First-principles data

formula & system & theory & remark & transition level above valence band of amorphous Si3N4 (+2/+1) [eV] & transition level above valence band of amorphous Si3N4 (+2/0) [eV] \\
\hline
aluminum substituting for a threefold-coordinated silicon atom bonded to three nitrogen atoms close to the interface of SiO$_2$ on Si$_3$N$_4$ & 2.0 Å deep in a-Si$_3$N$_4$, measured from interface 1 & TASK & one site in one model; one charge is only metastable; the glass itself may hold the carrier; includes a wider rearrangement of the stack; involves a charge at which the stack's own anions bond to each other; the same calculation in HSE06 missed its lab check & -0.05 & -0.28 \\